DFT results

Task: estimate the SCAN result for a 2D form of ordered Sn$_{0.5}$Ge$_{0.5}$Se$_{2}$ (under an in-plane biaxial strain of +2.4%) (remark: doubtful).
Answer: mean electron effective mass 0.33 m_e

Task: estimate the revPBE result for matlockite (PbFCl) (space group P4/nmm) (under an applied pressure of 2 GPa).
Answer: mean electron effective mass 0.41 m_e

Task: estimate the LDA result for trigonal CdZn$_{2}$Te$_{3}$ (space group P3m1) (+1% uniaxial deformation along [1$\bar{1}$00]).
Answer: mean electron effective mass 0.07 m_e

Q: What does r2SCAN give for trigonal ordered Cd$_{0.25}$Hg$_{0.25}$Zn$_{0.5}$S (space group P3m1) (biaxially strained by +1% in the (0001) plane)?
A: The mean electron effective mass is 0.14 m_e.

Q: What does r2SCAN give for ScTaO4 (space group I41/a) (+1.12% shear strain between [110] and [001]) (remark: doubtful: the result may have an error that comes from the set-up or the analysis)?
A: The mean electron effective mass is 1.74 m_e.

Task: estimate the PBE result for orthorhombic ordered Sn$_{0.25}$Si$_{0.75}$O$_{2}$ (space group Fmm2).
Answer: mean electron effective mass 0.81 m_e

Task: estimate the PBEsol result for rhombohedral BaAl$_{2}$ZrO$_{6}$ (space group R32).
Answer: mean electron effective mass 1.45 m_e

Task: estimate the LDA result for trigonal GeSi$_{11}$ (space group P3m1).
Answer: mean electron effective mass 0.28 m_e

Q: What does PBE give for NaLaZr2O6 (space group Pmm2) (at 6 GPa)?
A: The mean electron effective mass is 0.80 m_e.

Task: estimate the r2SCAN+rVV10 result for a sheet of WSe2 (+1% biaxial strain in its plane).
Answer: mean electron effective mass 0.31 m_e

Task: estimate the LDA result for monoclinic ordered MgGe$_{0.5}$Sn$_{0.5}$O$_{3}$ (space group Cc).
Answer: mean electron effective mass 0.35 m_e

Q: What does r2SCAN give for tetragonal Sc$_{2}$CH$_{2}$ (space group I$\bar{4}$m2)?
A: The mean electron effective mass is 1.93 m_e.

Task: estimate the PBE result for monoclinic ordered Ge$_{2.5}$Si$_{0.5}$N$_{4}$ (space group Pm).
Answer: mean electron effective mass 0.28 m_e

Task: estimate the r2SCAN result for 3R-copper aluminum oxide ((0001)-plane biaxial strain: +1.6%, cell clamped out of plane).
Answer: mean electron effective mass 0.70 m_e

Q: What does LDA give for cubic K$_{2}$AgAlCl$_{6}$ (space group Fm$\bar{3}$m) (biaxially strained by +0.8% in the (001) plane)?
A: The mean electron effective mass is 0.30 m_e.

Task: estimate the RPBE result for Ge4S2SeTe (space group Cm).
Answer: mean electron effective mass 0.24 m_e